Li2SO3 [Cc]; MACE-MPA-0 (machine-learned potential); lowest optical phonon at the zone centre (negative if imaginary) 99.62 cm⁻¹
RhRu5 [Pmm2], uniaxial strain ε = +3% along [100]; DFT-PBE; density of states within about 0.4 eV of the Fermi level 0.943 states/eV per atom; energy relative to the unstrained cell 16.53 meV/atom; uniaxial stress, positive in tension 12.22 GPa
ordered Hf0.5Ti0.5O2 [C2/m]; DFT-PBEsol; mean electron effective mass 0.79 electron masses
In2Te5 [I4/m]; DFT-PBEsol (remark: doubtful); mean electronic relative permittivity 16.29; long-wavelength refractive index (mean over directions) 4.036